Q: What does HSE06 ΔSCF on r²SCAN+rVV10 geometries give for a surface In atom (bonded to 5 O; 1.5 Å below the adsorbate-free surface's top heavy atom) beside the adsorbed product of the step O-H* + AlCl3 → O-AlCl2* + HCl on hydroxylated bixbyite In2O3(111), with 3.4 bridging OH per nm² (coverage 0.56 per nm²) (remark: its lab check passed, but had no case like this; its calibration, in a metal, may not carry over; the product may have lower forms)?
A: The BE(In 3d5/2) relative to E_vac of the surface prior to adsorption (single-line experimental calibration) is 448.82 eV.